DFT results

When Al on Zr's site next to Sc on Zr's site in monoclinic ZrO2 (P21/c) (charge -1, spin 1/2, about C1 symmetry, nucleus: Zr with 7 O at 2.05 to 2.31 Å, 2.31 Å from the atom with the most spin) is calculated with PBEsol on HSE06 geometries (remark: this charge is never the stable one; the isotropic part is numerically unsure by about 3 MHz; the isotropic part lacks core polarization), the ⁹¹Zr isotropic hyperfine coupling constant is 8.18 MHz.